formula & symmetry & system & functional & remark & result \\
\hline
α-Al2O3 & R-3c & C on O's site next to La on Al's site, charge -1, spin 1/2, about C1 symmetry, nucleus: La with 7 O at 2.15 to 3.03 Å and 1 C at 2.32 Å, part of the defect, 2.32 Å from the atom with the most spin & DD-PBE0 on HSE06 geometries & the isotropic part lacks core polarization & isotropic HFCC for lanthanum-139 554 MHz; b(¹³⁹La) (A∥ = a$_{iso}$ + 2b) 58.6 MHz \\
Ru(0001) with no preadsorbed species & - & band of the in-plane vibration of H bonded to three Ru (mixed with the up-and-down vibration of H bonded to three Ru; the higher in wavenumber of 2 such; 3 modes per cell) at the reacting site after the step SiH3* → SiH2* + H* (earlier: SiH4 dissociates at its bond to H), slab model with a cell area of 1.0 nm² & r2SCAN+rVV10 & not checked against measurements; other bonds also changed, which the equation doesn't show; the product may have lower forms & IR intensity per cell with the field normal to the surface 1.6 km/mol \\
β-Ga$_2$O$_3$ & - & vacancy-In pair ($\mathrm{V_{Ga}}$–$\mathrm{In_{Ga}}$), charge -1, spin 1, on the Ga site with 4 O at a mean 1.84 Å and the Ga site with 6 O at a mean 2.00 Å, about Cs symmetry, nucleus: O with 4 Ga at 1.87 to 2.10 Å, 9.73 Å from the atom with the most spin, mean of 2 alike & DD-PBE0 on HSE06 geometries & - & ¹⁷O isotropic hyperfine coupling constant -2.37 MHz; anisotropic ¹⁷O hyperfine coupling constant b (A∥ = a + 2b) -2.39 MHz; quadrupolar coupling constant χ of oxygen-17 -2.28 MHz; integrated spin magnetization in the atom's Voronoi volume 0.024 electrons \\
HfO2 & Pca21 & C on O's site next to Ta on Hf's site, in its lowest form at each charge & DD-r2SCAN & not checked against measurements & lowest eigenvalue of the elastic dipole tensor in charge state +3, with the Fermi level at the VBM (positive for lattice expansion) -1.5 eV; elastic dipole P$_{mid}$ (intermediate eigenvalue, positive for outward expansion of the crystal), charge +3, E$_F$ = VBM 7.3 eV; maximum eigenvalue of the elastic dipole tensor P$_{ij}$ for q = +3 and E$_F$ = E$_{VBM}$ (positive = expansive) 10.9 eV \\
a-In–Ga–Zn–O with cation ratio In:Ga:Zn = 2:3:1 & - & O atom (bonded to 1 In and 2 Ga at 1.88 to 2.15 Å), defect-free, melt-quenched sample 3 & HSE06 on r2SCAN geometries & such values missed their lab check; a learned potential made the glass & oxygen-17 quadrupolar coupling C_Q 5.92 MHz \\
reaction CuO(Cp)* → CuO* + (Cp)* on Cu(111) & - & - & optB88-vdW//rev-vdW-DF2 & this method puts whole depositions too far uphill & reaction energy for separately adsorbed reactants and products 0.39 eV \\
addition WO$_2$Cl$_2$(g) + HBr(g) → WO(OH)BrCl$_2$(g) & - & - & ωB97X-D3(BJ) & - & q(W) (Hirshfeld, product) 0.72 e \\
h-BN & P6$_3$/mmc & O-Mg pair ($\mathrm{O_{N}}$–$\mathrm{Mg_{B}}$), at the experimental lattice constants, +1 charge state, spin-1/2, near-Cs symmetry & DD-PBE0 on HSE06 geometries & - & combined contribution of all boron atoms to the net spin magnetisation 0.03 electrons; combined contribution of all magnesium atoms to the net spin magnetisation 0.00 electrons; combined contribution of all nitrogen atoms to the net spin magnetisation 0.98 electrons; combined contribution of all oxygen atoms to the net spin magnetisation 0.00 electrons \\